PBEsol gives trigonal Co₁₁Pd₃ (P3m1, #156) a heat of formation of 0.07 eV/atom.
vdW-DF3-opt1 gives the (110) surface of tetragonal Ca₂LaCu (P4mm, #99) (7.6 Å thin film) an electronic density of states near the Fermi level (within about 0.2 eV) of 1.404 states/eV per atom.
PBEsol gives V_Ta⁰ in rhombohedral Ta₂PtAl₃ (R-3m, #166) (24-atom simulation cell, with respect to the elemental phases) a ΔEf of 3.58 eV.
PBEsol gives tetragonal Ti₄CoAg (P4/mmm, #123) a calculated VBM–CBM gap of 0.00 eV.